transition-state theory on rev-vdW-DF2//r2SCAN+rVV10 gives the reaction HfCl4 → HfCl3* + Cl* at a full inhibitor layer of CF3C2H4SH (bound by CF3C2H4SH + OH* → C3H4SF3* + H2O; 3.3 per nm²) on amorphous HfO2 with 6.7 OH/nm² (supercell area 1.19 nm², p_gas = 10 Pa) (remark: not checked against measurements; from a constrained structure, not a true saddle; one patch of a glass that a learned potential made; the top may be a constrained point on the way into the layer; with estimated vibrations) a log10 of the forward rate constant from the adsorbed state (s⁻¹) at 250 °C of 5.4. transition-state theory on optB88-vdW//r2SCAN+rVV10 gives the reaction O-[C5H10F3Si]* + Ru(EtCp)2 → O-Ru(EtCp)* + [C5H10F3Si]EtCp (Ru(EtCp)2 = bis(ethylcyclopentadienyl)ruthenium) at a full inhibitor layer of (dimethylamino)dimethyl(3,3,3-trifluoropropyl)silane (bound by SiMe2(C2H4CF3)(NMe2) + H* → SiC5H10F3* + C2H7N; 2.1 per nm²), less one molecule per cell, on amorphous SiO2 with 4.1 OH/nm² (supercell area 1.45 nm², p_gas = 10 Pa) (remark: not checked against measurements; a higher saddle may lie on the way; an unconfirmed saddle; one patch of a glass that a learned potential made; the slab has a lower form; with estimated vibrations) a log10 of the forward rate constant from the adsorbed state (s⁻¹) at 250 °C of -25.4. transition-state theory on rev-vdW-DF2//r2SCAN+rVV10 predicts that the reaction Zr(NMe2)4 → Zr(NMe2)3* + NMe2* (Zr(NMe2)4 = tetrakis(dimethylamido)zirconium) at a full inhibitor layer of aniline (bound by aniline → C6H6N* + ½ H2; 2.7 per nm²) on pristine W(110) (supercell area 1.48 nm², p_gas = 10 Pa) (remark: not checked against measurements; an unconfirmed saddle; with estimated vibrations) has a log10 of the forward rate constant from the adsorbed state (s⁻¹) at 250 °C of -11.7. transition-state theory on r2SCAN+rVV10 gives the reaction [C6H17N2Si]* + Mo(MeCp)(CO)2(NO) → [C6H17N2Si]Mo(MeCp)(CO)(NO)* + CO (Mo(MeCp)(CO)2(NO) = dicarbonyl(methylcyclopentadienyl)(nitrosyl)molybdenum) at a full inhibitor layer of bis(dimethylamino)dimethylsilane (bound by SiMe2(NMe2)2 → SiC6H17N2* + ½ H2; 2.0 per nm²) on bare Mo(110) (1.54 nm² cell, gas at 10 Pa) (remark: not checked against measurements; an unconfirmed saddle; with estimated vibrations) a log10 of the forward rate constant from the adsorbed state (s⁻¹) at 250 °C of -11.6. transition-state theory on optB88-vdW//r2SCAN+rVV10 predicts that the reaction HfCl4 → HfCl3* + Cl* at a full inhibitor layer of p-toluidine (bound by toluidine → C7H8N* + ½ H2; 1.9 per nm²) on pristine Ru(0001) (supercell area 1.57 nm², p_gas = 10 Pa) (remark: not checked against measurements; an unconfirmed saddle; the inhibitors move aside, over an unknown barrier; the top may be a constrained point on the way into the layer; with estimated vibrations) has a log10 of the forward rate constant from the adsorbed state (s⁻¹) at 250 °C of 10.3, a decadic logarithm of the reverse reaction rate constant, k in s⁻¹, at 250 °C of 6.9 and a log10(r_fwd / s⁻¹) per site at 250 °C, reverse reaction neglected of 4.1. transition-state theory on rev-vdW-DF2//r2SCAN+rVV10 gives the reaction MoCl5 → MoCl5* (between the inhibitors) at a full inhibitor layer of butylphosphonic acid (bound by BuPO3H2 → PC4H10O3* + ½ H2; 5.4 per nm²), less one molecule per cell, on pristine Co(0001) (supercell area 1.47 nm², p_gas = 10 Pa) (remark: not checked against measurements; each molecule is taken to wait as the bound ion; from a constrained structure, not a true saddle; the adsorbed precursor is ionized, so this holds only at about one per cell; the inhibitors move aside, over an unknown barrier; the top may be a constrained point on the way into the layer; with estimated vibrations) a log10 of the forward rate constant from the adsorbed state (s⁻¹) at 400 °C of 0.8. transition-state theory on optB88-vdW//r2SCAN+rVV10 gives the reaction Hf(NMe2)4 → Hf(NMe2)3* + NMe2* (Hf(NMe2)4 = tetrakis(dimethylamido)hafnium) at a full inhibitor layer of aniline (bound by aniline → C6H6N* + ½ H2; 3.9 per nm²) on pristine Cu(100) (supercell area 1.01 nm², p_gas = 10 Pa) (remark: not checked against measurements; a higher saddle may lie on the way; a lower path may exist; an unconfirmed saddle; the inhibitors move aside, over an unknown barrier; with estimated vibrations) a log10 of the forward rate constant from the adsorbed state (s⁻¹) at 250 °C of -18.4. transition-state theory on optB88-vdW//r2SCAN+rVV10 predicts that the reaction O-H* + MoCl5 → O-MoCl4* + HCl at a full inhibitor layer of trimethoxy(phenyl)silane (bound by SiPh(OMe)3 + H* → SiC8H11O2* + CH4O; 1.8 per nm²) on amorphous Al2O3 with 7.2 OH/nm² (supercell area 1.11 nm², p_gas = 10 Pa) (remark: not checked against measurements; one patch of a glass that a learned potential made; the slab has a lower form; with estimated vibrations) has a log10 of the forward rate constant from the adsorbed state (s⁻¹) at 400 °C of 4.0. transition-state theory on optB88-vdW//r2SCAN+rVV10 predicts that the reaction [C8H17O3P]H* + Ru(EtCp)2 → [C8H17O3P]Ru(EtCp)* + EtCpH (Ru(EtCp)2 = bis(ethylcyclopentadienyl)ruthenium) at a full inhibitor layer of octylphosphonic acid (bound by OctPO3H2 → PC8H18O3* + ½ H2; 5.0 per nm²), less one molecule per cell, on bare TiN(100) (1.78 nm² cell, gas at 10 Pa) (remark: not checked against measurements; a lower path may exist; from a constrained structure, not a true saddle; its electronic state is in doubt; with estimated vibrations) has a log10 of the forward rate constant from the adsorbed state (s⁻¹) at 250 °C of -57.5. transition-state theory on optB88-vdW//r2SCAN+rVV10 gives the reaction MoO2Cl* + H2 → MoHOCl(OH)* on wurtzite CoO(0001) with 5.7 bridging OH per nm² (a model of cobalt's native oxide), carrying the product of MoO2Cl2 → MoO2Cl* + Cl* (supercell area 1.40 nm², p_gas = 10 Pa) (remark: not checked against measurements; other bonds change too; this method nearly closes the oxide's gap; with estimated vibrations) a log10 of the forward rate constant from the adsorbed state (s⁻¹) at 250 °C of -4.2. transition-state theory on optB88-vdW//r2SCAN+rVV10 gives the reaction MoO2Br* + H2 → MoHOBr(OH)* on hydroxylated monoclinic ZrO2(-111), with 4.5 bridging OH per nm², carrying the product of O-H* + MoO2Br2 → O-MoO2Br* + HBr (1.33 nm² cell, gas at 10 Pa) (remark: not checked against measurements; with estimated vibrations) a log10 of the forward rate constant from the adsorbed state (s⁻¹) at 250 °C of -5.6. transition-state theory on optB88-vdW//r2SCAN+rVV10 gives the reaction Ru(PhEt)* + H2 → RuH(PhEt)* + H* (with that H on an atom that held the fragment) on amorphous MoO3 with 4.1 OH per nm² (a model of molybdenum's native oxide), carrying the product of Ru(PhEt)(Et-chd) → Ru(PhEt)* + Et-chd (supercell area 1.46 nm², p_gas = 10 Pa) (remark: not checked against measurements; a lower path may exist; a structure isn't fully relaxed; from a constrained structure, not a true saddle; includes a rearrangement of the surface; its electronic state is in doubt; one patch of a glass that a learned potential made; the precursor's own reaction is doubtful; with estimated vibrations) a log10 of the forward rate constant from the adsorbed state (s⁻¹) at 250 °C of 5.0.